Pb₄Hg₃ (space group I4/mmm, no. 139); r2SCAN; net magnetization: 0.0 Bohr magnetons per atom
GaV₈C₄ (space group C2/m, no. 12); r2SCAN; net magnetization: 0.0 Bohr magnetons per atom
Pt₃Ba₈P (space group R3̄m, no. 166); r2SCAN+rVV10; net magnetization: 0.0 Bohr magnetons per atom
Al₄InTi₅ (space group P4/mmm, no. 123); r2SCAN; net magnetization: 0.0 Bohr magnetons per atom
ZrSiSe (space group P4/nmm); r2SCAN+rVV10; net magnetization: 0.0 Bohr magnetons per atom
monoclinic barium bismuth oxide (space group C2/m, no. 12); r2SCAN+rVV10; net magnetization: 0.0 Bohr magnetons per atom
Y2Cu2Sn (space group P4/mbm); r2SCAN; net magnetization: 0.0 Bohr magnetons per atom
Al2Si2O7 (space group C2/m); r2SCAN; net magnetization: 0.0 Bohr magnetons per atom
double perovskite MoMnBa₂O₆ (space group Fm3̄m, no. 225); r2SCAN+U; net magnetization: 0.0 Bohr magnetons per atom
Y₅As₄Te (space group Immm, no. 71); r2SCAN+rVV10; net magnetization: 0.0 Bohr magnetons per atom
Mg₅Ca₃Si₈O₂₄ (space group P1, no. 1); HSE06; net magnetization: 0.0 Bohr magnetons per atom
Ba₃Gd₂O₇ (space group C2/m, no. 12); r2SCAN; net magnetization: 0.0 Bohr magnetons per atom
CdSiAsP (space group Cc, no. 9); r2SCAN+rVV10; net magnetization: 0.0 Bohr magnetons per atom
Co₈Mn (space group I4/mmm, no. 139); r2SCAN; net magnetization: 2.0 Bohr magnetons per atom
V₁₀Ge₃Si₃ (space group Fmm2, no. 42); r2SCAN (remark: the magnetic order is undecided); net magnetization: 0.0 Bohr magnetons per atom
W₂BaO₆ (space group Cmcm, no. 63); HSE06; net magnetization: 0.1 Bohr magnetons per atom
dibarium ferrite (space group P4/mmm, no. 123); r2SCAN+U; net magnetization: 0.0 Bohr magnetons per atom
pyrochlore Lu2V2O7 (space group Fd-3m); r2SCANh; net magnetization: 0.2 Bohr magnetons per atom [experimental value: saturation moment per atom = 0.169 μB (pyrochlore, 4.2 K)]
alpha-BiSeO₃Cl; r2SCAN+rVV10; net magnetization: 0.0 Bohr magnetons per atom
Pb₃Hg₃Ho₂ (space group Pmmm, no. 47); r2SCAN (remark: 4f moments left out); net magnetization: 0.0 Bohr magnetons per atom
Co₄Mn₃Ge₆ (space group Cmm2, no. 35); r2SCAN; net magnetization: 0.8 Bohr magnetons per atom
ZnMg₄Se₅ (space group Cmc2₁, no. 36); r2SCAN+rVV10; net magnetization: 0.0 Bohr magnetons per atom
Ga₂GeSe (space group I4̄2d, no. 122); r2SCAN+rVV10; net magnetization: 0.0 Bohr magnetons per atom
θ-copper dialuminide; r2SCAN; net magnetization: 0.0 Bohr magnetons per atom
V₄SnO₁₂ (space group C2/c, no. 15); r2SCAN+rVV10; net magnetization: 0.0 Bohr magnetons per atom
Pt₂Mo (space group Immm, no. 71); r2SCAN+rVV10; net magnetization: 0.0 Bohr magnetons per atom
Fe₃VSi₂ (space group P3̄m1, no. 164); r2SCAN; net magnetization: 0.0 Bohr magnetons per atom
ZnHg₄Se₅ (space group R3m, no. 160); r2SCAN+rVV10; net magnetization: 0.0 Bohr magnetons per atom
Ca3CoNb2O9 (space group P21/c); r2SCAN; net magnetization: 0.0 Bohr magnetons per atom
GaF3 (space group R-3c); r2SCAN; net magnetization: 0.0 Bohr magnetons per atom
MgHgTeSe (space group R3m); r2SCAN+rVV10; net magnetization: 0.0 Bohr magnetons per atom
Sn₃Te₂Se (space group Pnma, no. 62); r2SCAN+rVV10; net magnetization: 0.0 Bohr magnetons per atom